- gas-phase reaction W(OH)6 → W(OH)5 + OH: ωB97M(2)//PBE0-D3(BJ) (remark: not checked against measurements) bond dissociation enthalpy at 298 K 325.8 kJ mol⁻¹
- clean Rh(111), surface Rh atom (bonded to H and 9 Rh; level with the adsorbate-free surface's top heavy atom; one of 2 alike) beside reacted AlHMe2 (split into C2H6Al (on Rh) and H (on Rh)), coverage 1.01 per nm²: r²SCAN+rVV10 (remark: other products may be lower) d(Rh–H) 1.88 angstrom, shortest Rh–Rh bond length 2.64 angstrom, largest bond length d(Rh–Rh) 2.74 angstrom